Computed values

Formula  Symmetry  Method  Unit-cell edge length a [Å]  Mass per unit volume [g/cc]  Mean nearest-neighbour distance [Å]
Li3SbTe4  Pm-3m  DFT-PBEsol  5.885  5.320  2.942